Computed values

When magnesium-doped HfO2 in the polar Pca2_1 phase, Mg on 3.12% of cation sites with compensating V_O on 1.56% of O sites (relaxed lattice parameters and positions (zero stress), one Hf31MgO63 SQS, no configurational averaging) is calculated with DFT-HSE06 (remark: not checked against measurements), the ε∞ (mean) is 4.35.
We ran r2SCAN+rVV10 on Al-doped tetragonal (P42/nmc) Hf0.5Zr0.5O2 with Al on 6.25% of cation sites and compensating vacancies on 1.56% of O sites (εxx = εyy = +3% referred to the polar phase's (111) plane, this phase's own lowest-energy orientation, one SQS realization, Hf15Zr15Al2O63) (remark: not checked against measurements; the tetragonal cell is distorted, and is tetragonal only on average) and found that its ε∞ (mean) is 4.74.
When In/Ta co-doped tetragonal Hf0.5Zr0.5O2 (P42/nmc) with 3.12% In and 3.12% Ta on the cation sites (relaxed lattice parameters and positions (zero stress), one Hf15Zr15InTaO64 SQS, no configurational averaging) is calculated with r2SCAN+rVV10 (remark: not checked against measurements; the cell is held, and may deform if free), the ε∞ (mean) is 4.94.
When Pca21-phase HfO2 doped with 6.25% La and 6.25% Sc (cation-site basis) and containing 3.12% compensating O vacancies (O-site basis) (relaxed lattice parameters and positions (zero stress), one Hf28La2Sc2O62 SQS, no configurational averaging) is calculated with DFT (LDA) (remark: not checked against measurements), the ε∞ (mean) is 5.12.
When Ge-doped tetragonal Hf0.5Zr0.5O2 (P42/nmc) with 6.25% of the cation sites substituted (εxx = εyy = +2% referred to the polar phase's (001) plane, this phase's own lowest-energy orientation, one SQS realization, Hf15Zr15Ge2O64) is calculated with r2SCAN+rVV10 (remark: not checked against measurements; the tetragonal cell is distorted, and is tetragonal only on average), the ε∞ (mean) is 4.74.
We ran r2SCAN+rVV10 on polar orthorhombic (Pca21) ZrO2 with Sr on 3.12% of the cation sites and Mo on 3.12% of the cation sites (stress-free, one quasi-random Zr30SrMoO64 cell) (remark: not checked against measurements) and found that its ε∞ (mean) is 5.13.
We ran r2SCAN+rVV10 on vacancy-compensated Sb-doped ZrO2 (monoclinic, P21/c) with 12.5% Sb on cation sites and 3.12% vacancies on O sites (relaxed lattice parameters and positions (zero stress), one Zr28Sb4O62 SQS, no configurational averaging) (remark: not checked against measurements) and found that its ε∞ (mean) is 5.10.
We ran DFT-PBEsol on m-Hf0.5Zr0.5O2 (space group P21/c) with substitutional La at 6.25% and Si at 3.12% of cation sites plus charge-compensating vacancies at 1.56% of O sites (relaxed lattice parameters and positions (zero stress), one Zr15Hf14La2SiO63 SQS, no configurational averaging) (remark: not checked against measurements) and found that its ε∞ (mean) is 5.00.